Simulation summary

gaseous SiCl3, name: silicon trichloride / binary-encounter-Bethe (BEB) theory on G0W0 levels//ωB97X-D3(BJ) (remark: not checked against measurements) / total electron-impact ionization cross section at 70 eV: 13.0 Å² / total electron-impact ionization cross section at 100 eV: 12.3 Å² / total electron-impact ionization cross section at 200 eV: 9.38 Å² / total electron-impact ionization cross section at 500 eV: 5.31 Å² / total electron-impact ionization cross section at 1000 eV: 3.17 Å²
amorphous ternary oxide containing gallium and zinc in a mole ratio of 1 to 2, O atom (neighbours Ga at 1.95 Å (which has 3 O), Zn at 1.97 Å (4 O), Zn at 1.99 Å (4 O), Zn at 2.03 Å (3 O); 2.3 Å from the defect) at an O vacancy with one H 2.1 Å away (charge 0; as H on metal; the missing O was bonded to 1 Ga and 3 Zn; the metals nearest to the vacant site are Ga at 1.7 Å, Zn at 2.1 Å, Zn at 2.4 Å, Zn at 2.4 Å and Zn at 3.3 Å) / LAK on r²SCAN geometries (remark: a learned potential made the glass; it may ionize in a larger cell; this form is never the stable one in HSE06) / net s spin on the atom (in its PAW sphere): 0.010 electrons / net p spin on the atom (in its PAW sphere): 0.050 electrons